{"formula": "tetragonal Fe₆RhPt", "sg": "P4/mmm", "xc": "r2SCAN", "magnitude of the spin contribution to the rhodium magnetic moment in the presence of SOC [μB]": 1.01, "magnitude of the spin contribution to the platinum magnetic moment in the presence of SOC [μB]": 0.59, "net spin moment μ_S from a spin-orbit calculation [μB per formula unit]": 19.03}
{"formula": "monoclinic Tl₃Cu₂PdF₉", "sg": "C2", "xc": "r²SCAN+U", "magnitude of the spin contribution to the copper magnetic moment in the presence of SOC [μB]": 0.75, "magnitude of the spin contribution to the palladium magnetic moment in the presence of SOC [μB]": 1.33}
{"formula": "monoclinic K₂Cu₂NpTe₄", "sg": "C2/m", "xc": "r²SCAN+rVV10", "magnitude of the spin contribution to the neptunium magnetic moment in the presence of SOC [μB]": 3.18}
{"formula": "monoclinic CaCoPoO₅", "sg": "C2/c", "xc": "r²SCAN+U", "magnitude of the spin contribution to the cobalt magnetic moment in the presence of SOC [μB]": 2.44}
{"formula": "triclinic Li₂PbPaCl₈", "sg": "P1̄", "xc": "r²SCAN+rVV10", "magnitude of the spin contribution to the protactinium magnetic moment in the presence of SOC [μB]": 0.85, "net spin moment μ_S from a spin-orbit calculation [μB per formula unit]": 0.94}
{"formula": "monoclinic LiAcIrO₅", "sg": "C2/c", "xc": "r2SCAN", "magnitude of the spin contribution to the iridium magnetic moment in the presence of SOC [μB]": 0.95}
{"formula": "monoclinic Ba₃Th₂NpN₆", "sg": "C2/m", "xc": "r2SCAN", "magnitude of the spin contribution to the neptunium magnetic moment in the presence of SOC [μB]": 1.73}
{"formula": "CsCu2PuCl8", "sg": "P-3m1", "xc": "r²SCAN+rVV10", "magnitude of the spin contribution to the copper magnetic moment in the presence of SOC [μB]": 0.37, "magnitude of the spin contribution to the plutonium magnetic moment in the presence of SOC [μB]": 3.82, "net spin moment μ_S from a spin-orbit calculation [μB per formula unit]": 2.86}
{"formula": "orthorhombic Zr₃TiSb₂", "sg": "Immm", "xc": "r2SCAN", "magnitude of the spin contribution to the titanium magnetic moment in the presence of SOC [μB]": 0.82}
{"formula": "Sr2FePuO6", "sg": "P21/c", "xc": "r²SCAN+U", "magnitude of the spin contribution to the iron magnetic moment in the presence of SOC [μB]": 3.98, "magnitude of the spin contribution to the plutonium magnetic moment in the presence of SOC [μB]": 2.72, "net spin moment μ_S from a spin-orbit calculation [μB per formula unit]": 7.83}
{"formula": "trigonal TaCo₃Ga₂", "sg": "P3̄m1", "xc": "r2SCAN", "magnitude of the spin contribution to the tantalum magnetic moment in the presence of SOC [μB]": 0.16, "magnitude of the spin contribution to the cobalt magnetic moment in the presence of SOC [μB]": 0.89, "net spin moment μ_S from a spin-orbit calculation [μB per formula unit]": 2.06}
{"formula": "orthorhombic BiWO₄", "sg": "Cmcm", "xc": "r²SCAN+U", "magnitude of the spin contribution to the tungsten magnetic moment in the presence of SOC [μB]": 0.46, "net spin moment μ_S from a spin-orbit calculation [μB per formula unit]": 0.91}
{"formula": "triclinic LiW₆CCl₁₈", "sg": "P1", "xc": "r²SCAN+U", "magnitude of the spin contribution to the carbon magnetic moment in the presence of SOC [μB]": 0.16}
{"formula": "monoclinic Na₃Tl₃OsO₈", "sg": "C2/m", "xc": "r2SCAN", "magnitude of the spin contribution to the osmium magnetic moment in the presence of SOC [μB]": 0.88}
{"formula": "tetragonal SrCo₂Sb₂", "sg": "I4/mmm", "xc": "r2SCAN", "magnitude of the spin contribution to the cobalt magnetic moment in the presence of SOC [μB]": 1.05, "net spin moment μ_S from a spin-orbit calculation [μB per formula unit]": 1.97}
{"formula": "monoclinic AuAmBr₆", "sg": "C2/m", "xc": "r²SCAN+rVV10", "magnitude of the spin contribution to the americium magnetic moment in the presence of SOC [μB]": 5.57}
{"formula": "orthorhombic KCuHfF₇", "sg": "Cmcm", "xc": "r²SCAN+U", "magnitude of the spin contribution to the copper magnetic moment in the presence of SOC [μB]": 0.80}
{"formula": "hexagonal ZrMnSn", "sg": "P6₃/mmc", "xc": "r2SCAN", "magnitude of the spin contribution to the zirconium magnetic moment in the presence of SOC [μB]": 0.27, "magnitude of the spin contribution to the manganese magnetic moment in the presence of SOC [μB]": 3.74, "net spin moment μ_S from a spin-orbit calculation [μB per formula unit]": 3.39}
{"formula": "orthorhombic CdAmTiSbO₇", "sg": "Imma", "xc": "r2SCAN", "magnitude of the spin contribution to the americium magnetic moment in the presence of SOC [μB]": 5.19, "net spin moment μ_S from a spin-orbit calculation [μB per formula unit]": 5.85}
{"formula": "orthorhombic CaCm₂H₈", "sg": "Immm", "xc": "r2SCAN", "magnitude of the Cm spin magnetic moment with spin-orbit coupling [μB]": 6.10}
{"formula": "rhombohedral Bi₂CoTiO₆", "sg": "R3", "xc": "r²SCAN+U", "magnitude of the spin contribution to the cobalt magnetic moment in the presence of SOC [μB]": 2.58}
{"formula": "rhombohedral La₆PuO₁₂", "sg": "R3̄", "xc": "r²SCAN+U", "magnitude of the spin contribution to the plutonium magnetic moment in the presence of SOC [μB]": 1.98, "net spin moment μ_S from a spin-orbit calculation [μB per formula unit]": 1.88}
{"formula": "orthorhombic GdYbS₃", "sg": "Cmcm", "xc": "r2SCAN", "magnitude of the spin contribution to the gadolinium magnetic moment in the presence of SOC [μB]": 6.94, "magnitude of the spin contribution to the ytterbium magnetic moment in the presence of SOC [μB]": 0.64}
{"formula": "orthorhombic CrPt₂Cu", "sg": "Pmmm", "xc": "r2SCAN", "magnitude of the spin contribution to the chromium magnetic moment in the presence of SOC [μB]": 2.93}
{"formula": "orthorhombic RbCeHgSe₃", "sg": "Cmcm", "xc": "r²SCAN+rVV10", "magnitude of the spin contribution to the cerium magnetic moment in the presence of SOC [μB]": 1.01}
{"formula": "cubic SnV₄S₈", "sg": "F4̄3m", "xc": "r2SCAN", "magnitude of the spin contribution to the vanadium magnetic moment in the presence of SOC [μB]": 1.44}
{"formula": "monoclinic Rb₂CeAcSe₄", "sg": "P2/m", "xc": "r²SCAN+rVV10", "magnitude of the spin contribution to the cerium magnetic moment in the presence of SOC [μB]": 1.01}
{"formula": "monoclinic Na₃Cd₂NpSe₆", "sg": "C2/m", "xc": "r²SCAN+rVV10", "magnitude of the spin contribution to the neptunium magnetic moment in the presence of SOC [μB]": 2.43}
{"formula": "Rb4Pa3USe8", "sg": "R-3m", "xc": "r²SCAN+rVV10", "magnitude of the spin contribution to the protactinium magnetic moment in the presence of SOC [μB]": 1.26, "magnitude of the spin contribution to the uranium magnetic moment in the presence of SOC [μB]": 2.52}
{"formula": "triclinic HgVBr₃", "sg": "P1̄", "xc": "r²SCAN+U+rVV10", "magnitude of the spin contribution to the vanadium magnetic moment in the presence of SOC [μB]": 1.89, "net spin moment μ_S from a spin-orbit calculation [μB per formula unit]": 2.03}
{"formula": "Cs2NpO4", "sg": "I4/mmm", "xc": "r²SCAN+U", "magnitude of the spin contribution to the neptunium magnetic moment in the presence of SOC [μB]": 0.90}
{"formula": "hexagonal Ti₃Ir₂Sn₃", "sg": "P6̄2m", "xc": "r2SCAN", "magnitude of the spin contribution to the titanium magnetic moment in the presence of SOC [μB]": 0.29, "net spin moment μ_S from a spin-orbit calculation [μB per formula unit]": 0.34}